compound & space group & case & observed & theory & remark & result \\
\hline
hcp platinum (10-10) surface & P6$_{3}$/mmc & 9.6 Å thin film & Pt (Fm-3m): mean surface energy 2.28 J/m² (solid at melting point) & MEAM (force field) & - & E$_{surf}$ 1.5 J/m^2 \\
ZnSnCTe & R3m & (11-20) surface, 5.7 Å film & - & revPBE & - & WF 4.4 eV \\
body-centered cubic molybdenum (111) surface & - & 8.1 Å thin film & work function 4.2 eV (bcc, single crystal, (111) face, clean surface, relative to the tip's average work function, probe-hole field emission microscopy) & r²SCAN & - & WF 4.0 eV \\
TiMoN$_{2}$ (11-20) surface & P-3m1 & 9.9 Å thin film & - & LDA & - & WF 3.8 eV \\
theta-Al2O3 & C2/m & (100) surface, 11.5 Å film & Al2O3 (phase not stated): mean surface energy 0.905 J/m² (face) & LDA & doubtful: it includes the strain energy of another functional's geometry & E$_{surf}$ 0.9 J/m^2 \\
alpha-aluminium hydride (11-20) surface & - & 11.2 Å thin film & - & PBE+D3 & - & IP 6.6 eV \\
GaAlO3 & R3m & neutral Ga vacancy (6-fold site), 40-atom cell & - & GGA-PBEsol & - & net spin magnetic moment per cell 2.999 Bohr magnetons; max. atomic spin moment m$_{s}$ 0.393 Bohr magnetons \\
RuFeS$_{4}$ & P2/m & neutral Ru-site vacancy (V$_{\mathrm{Ru}}$), biaxially strained by +1.5% in the (010) plane (ordered-cell indices), supercell of 24 atoms, chemical potentials of the pure elements & - & GGA-PBE & doubtful: it includes the strain energy of another functional's geometry & energy of formation 2.5 eV \\
Mo$_{2}$WO$_{9}$ & Cmmm & - & - & GGA-PBEsol & doubtful & density of states within about 0.4 eV of the Fermi energy 0.090 states/eV per atom \\
In$_{2}$PSb (11-20) surface & R-3m & 4.0 Å thin film & - & SevenNet-l3i5 (machine-learned potential) & - & E$_{surf}$ 0.3 J/m^2 \\
TaVO$_{5}$ (010) surface & P2$_{1}$/m & 3.7 Å thin film & - & LDA & - & electron affinity 5.4 eV \\
CdHgSSe & R3m & Sb substitutional on Hg (Sb$_{\mathrm{Hg}}$), ε$_{biaxial}$ = -1.5%, strain plane (0001) in the ordered-cell basis, doping level 1/7 & - & GGA-PBEsol & - & theoretical largest gap near E$_{F}$ 0.632 eV; theoretical E$_{gap}$ (HOMO-LUMO) 0.000 eV \\